First-principles data

PBEsol run on orthorhombic AuTa4 (Fmmm, no. 69), (010) surface plane, 9.0 Å thick film finished: surface energy = 2.28 J m⁻²
PBEsol run on orthorhombic CaN2Ti (Pmmn, no. 59), (100) surface plane, 9.0 Å thick film finished: surface energy = 1.33 J m⁻²
PBEsol run on Ti4N3 (I4/mmm), (100) surface, 6.3 Å film finished: surface energy = 1.70 J m⁻²
PBEsol+SOC run on tetragonal AsSU (P4/nmm, no. 129), (100) surface plane, 9.5 Å thick film (remark: doubtful: the cells may be in different spin or electronic states, so their differences needn't come from the stated change) finished: surface energy = 1.30 J m⁻²
LDA run on orthorhombic Ba2SeTe (Pmmn, no. 59), (010) surface plane, 16.9 Å thick film (remark: doubtful: it includes the strain energy of another functional's geometry) finished: surface energy = 0.35 J m⁻²
EAM (force field) run on cubic AlMgNi2 (Fm-3m, no. 225), (110) surface plane, 6.2 Å thick film finished: surface energy = 0.88 J m⁻²
PBEsol run on hexagonal AsPtSr (P-6m2, no. 187), (11-20) surface plane, 8.5 Å thick film finished: surface energy = 1.04 J m⁻²
WC run on tetragonal AgNiZr4 (P4/mcc, no. 124), (101) surface plane, 6.2 Å thick film (remark: doubtful: it includes the strain energy of another functional's geometry) finished: surface energy = 1.89 J m⁻²